According to r2SCAN, indium(III) oxide in C2/m (remark: elastically unstable) has a C11 of 210 GPa, a C12 of 83.1 GPa, a C13 of 136 GPa, a C22 of 255 GPa, a C23 of 114 GPa and a C33 of 211 GPa. According to r2SCAN, ScNiAl2 in Cmcm has a C11 of 203 GPa, a C12 of 67.4 GPa, a C13 of 97.5 GPa, a C22 of 188 GPa, a C23 of 65.0 GPa and a C33 of 178 GPa. At the r2SCAN level, Cu2AsO4Cl in P21/m shows a C46 of 13.1 GPa. At the r²SCAN+rVV10 level, C20H16N2O8 in P-1 shows a C45 of -0.4 GPa, a C46 of -1.9 GPa and a C56 of -1.5 GPa. At the r2SCAN level, Ba8InSn2 in C2/m shows a C44 of 12.8 GPa, a C55 of 6.0 GPa, a C66 of 13.3 GPa, a C15 of -2.4 GPa, a C25 of -1.8 GPa and a C35 of 0.0 GPa. According to r2SCAN, ZnRu3La2 in R-3m has a C11 of 170 GPa, a C12 of 136 GPa, a C13 of 82.7 GPa, a C33 of 167 GPa, a C44 of 15.8 GPa and a C14 of 5.0 GPa. At the r2SCAN level, Pt3Pd2V3 in Immm shows a C44 of 125 GPa, a C55 of 124 GPa and a C66 of 131 GPa. At the r2SCAN level, IrCeSb in Pnma shows a C44 of 53.0 GPa, a C55 of 50.9 GPa and a C66 of 44.3 GPa. According to r2SCAN, MgSc2B6 in P6/mmm has a C11 of 496 GPa, a C12 of 52.8 GPa, a C13 of 40.8 GPa, a C33 of 387 GPa and a C44 of 148 GPa. At the r2SCAN level, GaPd4Sc3 in P4/mmm shows a C11 of 187 GPa, a C12 of 82.6 GPa, a C13 of 115 GPa, a C33 of 150 GPa, a C44 of 36.8 GPa and a C66 of 21.2 GPa. At the r²SCAN+rVV10 level, Hg4CdTe5 in P3m1 shows a C11 of 60.6 GPa, a C12 of 37.2 GPa, a C13 of 28.7 GPa, a C33 of 73.3 GPa, a C44 of 10.5 GPa and a C14 of 0.0 GPa. According to r2SCAN, MoWNb3 in C2/m has a C46 of -32.4 GPa. According to r²SCAN+rVV10, N2H8TiP4O13 in P-1 has a C44 of 18.6 GPa, a C55 of 18.7 GPa, a C66 of 33.3 GPa, a C14 of 7.4 GPa, a C15 of -10.8 GPa and a C16 of -11.2 GPa. At the r2SCAN level, Zn5Au5Ca2 in Pmmm shows a C11 of 178 GPa, a C12 of 73.4 GPa, a C13 of 79.0 GPa, a C22 of 128 GPa, a C23 of 60.5 GPa and a C33 of 127 GPa. At the r²SCAN+rVV10 level, Bi2La4AsP in P2/m shows a C44 of 52.0 GPa, a C55 of 51.7 GPa, a C66 of 36.2 GPa, a C15 of -17.6 GPa, a C25 of 17.8 GPa and a C35 of 0.1 GPa. At the r²SCAN+U level, NbTiO4 in Cm shows a C46 of 23.1 GPa.